Sr₂LaMg (P4mm) / DFT (r2SCAN) / mean net atomic charge of Sr from Bader analysis 0.71 e / mean net atomic charge of La from Bader analysis -0.15 e / mean net atomic charge of Mg from Bader analysis -1.27 e
Na₂NpPuCl₈ (P2/m) / r2SCAN+U / mean net atomic charge of Na from Bader analysis 0.89 e / mean net atomic charge of Np from Bader analysis 2.13 e / mean net atomic charge of Pu from Bader analysis 2.08 e / mean net atomic charge of Cl from Bader analysis -0.75 e
Y₂Pt₄ZnGe₃ (P4̄m2) / DFT (r2SCAN) / mean net atomic charge of Y from Bader analysis 1.85 e / mean net atomic charge of Pt from Bader analysis -1.21 e / mean net atomic charge of Zn from Bader analysis 0.37 e / mean net atomic charge of Ge from Bader analysis 0.26 e
Sr₂Au₃Al₄Sn (P4̄m2) / DFT (r2SCAN) / mean net atomic charge of Sr from Bader analysis 1.39 e / mean net atomic charge of Au from Bader analysis -2.46 e / mean net atomic charge of Al from Bader analysis 1.39 e / mean net atomic charge of Sn from Bader analysis -0.98 e